Q: What does HSE06@PBE give for a (100) slab of ordered PbS₀.₅Se₀.₅ (P4/nmm, No. 129) (t_film = 4.3 Å)?
A: The valence band maximum below the vacuum level is 5.23 eV.

Task: estimate the DFT (PBEsol) result for the (010) surface of lautite (CuAsS) (Pnma) (5.6 Å film).
Answer: valence band maximum below the vacuum level 4.96 eV